First-principles data

Within evGW0@r2SCAN, SnSi$_5$Ge$_6$ (space group P2, #3) is found to have a calculated widest gap near the Fermi level of 0.720 eV and a calculated gap between filled and empty levels of 0.720 eV.

Within mBJ, Se substituting for I (site 1 of 2) in RbKSr2I6 (space group R3) (1 in 18) is found to have a calculated widest gap near the Fermi level of 2.984 eV and a calculated gap between filled and empty levels of 2.057 eV.

Sn substituting for As in In3GaP2As2 (space group Fmm2) (1 in 8) was studied in HSE06 (remark: doubtful: the run may have ended in a false, metastable or unconverged electronic or spin state), where its calculated widest gap near the Fermi level equals 0.289 eV.

In$_6$P$_2$As$_3$Sb (space group P$\bar{4}$m2, #115) was studied in HSE06, where its calculated widest gap near the Fermi level equals 0.418 eV and its calculated gap between filled and empty levels equals 0.418 eV.

ordered Mg$_{0.75}$Hg$_{0.25}$Se (space group P$\bar{4}$3m, #215) was studied in r2SCAN, where its calculated widest gap near the Fermi level equals 1.837 eV and its calculated gap between filled and empty levels equals 1.837 eV.

Cd substituting for Sb in SnSb2Te4 (space group R-3m) (1 in 8) was studied in optB88-vdW, where its calculated widest gap near the Fermi level equals 0.408 eV and its calculated gap between filled and empty levels equals 0.000 eV.

Within r2SCAN+D3(BJ), Hg$_{In}$ in ZnInAlTe$_4$ (space group I$\bar{4}$, #82) (substitution level 1/5) is found to have a calculated widest gap near the Fermi level of 1.504 eV and a calculated gap between filled and empty levels of 0.000 eV.

Within MN15, Pb$_{Ag}$ in CaAg$_2$C$_2$O$_6$ (space group R$\bar{3}$, #148) (substitution level 1/8) (remark: doubtful: a hybrid seldom loses a moment, so this one has probably kept a false state from its start) is found to have a calculated widest gap near the Fermi level of 2.767 eV, a calculated gap between filled and empty levels of 0.000 eV, a net spin moment of the cell of 0.000 μB and a largest spin moment on one atom of 0.000 μB.

Within HSE06, neutral Sb$_{Ga}$ (site 4 of 4) in Ga$_4$AlPSb$_4$ (space group Imm2, #44) (30-atom supercell) is found to have a calculated widest gap near the Fermi level of 0.608 eV and a calculated gap between filled and empty levels of 0.608 eV.

Within HSE06, neutral F$_{i}$ in h-LiMnBO$_3$ (36-atom supercell) (remark: not the ground state) is found to have a calculated widest gap near the Fermi level of 2.185 eV, a calculated gap between filled and empty levels of 2.185 eV, a net spin moment of the cell of 29 μB and a largest spin moment on one atom of 4.346 μB.

BaTb$_2$PdO$_5$ (space group P4/mbm, #127) was studied in HSE06 (remark: doubtful), where its calculated widest gap near the Fermi level equals 3.911 eV.

Within DD-PBE0, brownmillerite-type Ca$_2$Al$_2$O$_5$ is found to have a calculated widest gap near the Fermi level of 6.658 eV and a calculated gap between filled and empty levels of 6.658 eV.

Within mTASK, In$_2$Ga$_2$Al$_3$Sb$_7$ (space group P1, #1) is found to have a calculated widest gap near the Fermi level of 1.344 eV and a calculated gap between filled and empty levels of 1.344 eV.

Within r2SCAN+D3(BJ), a neutral Sc vacancy (site 1 of 2) in Sc2Te3 (space group P-1) (30-atom cell) is found to have a calculated widest gap near the Fermi level of 0.690 eV and a calculated gap between filled and empty levels of 0.000 eV.

Ca$_6$Si$_2$O (space group P2$_1$/c, #14) was studied in GW (G0W0 from PBEsol), where its calculated widest gap near the Fermi level equals 0.810 eV and its calculated gap between filled and empty levels equals 0.810 eV.

Within HSE06, neutral V$_{Cd}$ in Ba$_2$CdTe$_3$ (space group Pnma, #62) (48-atom supercell) is found to have a calculated widest gap near the Fermi level of 1.248 eV, a net spin moment of the cell of 2 μB and a largest spin moment on one atom of 0.497 μB.